According to r²SCAN+rVV10, the 119Sn Mössbauer effect in Sn4Bi (R-3m) has an average isomer shift relative to CaSnO3 or SnO2 of 2.97 mm/s.

At the r²SCAN shifted to the HSE06 gap level, SrLa2PtO6 (P21/c) shows a principal index of refraction at λ = 589 nm with vibration direction 45° from c of 2.15, a refractive index at 589 nm in a direction 11° from the a axis of 2.18 and a refractive index n along [010] at λ = 589 nm of 2.20.